Calculated properties

At the DFT-LDA level, wurtzite AlN doped with 8.33% La on the cation sites ((0001) film, εxx = εyy = +1%, single SQS cell (Al44La4N48)) (remark: the same calculation in r2SCAN+rVV10 missed its lab check) shows a k_t² of 9.9 %.
At the rev-vdW-DF2//r2SCAN+rVV10 level, the reaction Al* + 3 F* + 2 SiBr4(g) → Al vacancy + AlFBr2(g) + 2 SiFBr3(g) at a top Al atom (originally bonded to 5 F) on amorphous AlF3 (1.39 nm² cell) (remark: r2SCAN+rVV10 missed its lab check on which materials etch; one site of one small amorphous model) shows a net reaction energy per atom removed of 3.22 eV.
At the ωB97M-V//ωB97X-D3(BJ) level, gaseous c-C3F6O (name: hexafluoropropylene oxide) shows a F(2p) character of the hole left by vertical ionisation of 38 %, a C(2p) character of the hole left by vertical ionisation of 29 %, an O(2p) character of the hole left by vertical ionisation of 25 %, a residual weight of the vertically ionized orbital after projecting out the occupied free-atom shells of 5 % and an RMS radius of the orbital vacated by vertical ionization of 1.6 Å.
According to RPBE-D3//r2SCAN+rVV10, BMe3 adsorbed on amorphous SiO2 with 4.1 OH per nm² (coverage 0.69 per nm², intact) (remark: the same calculation in r2SCAN+rVV10 missed its lab check; one small patch, and a learned potential made the glass; the surface is metastable, as it has a lower form) has an energy of adsorption, negative when adsorption is favorable of -0.53 eV.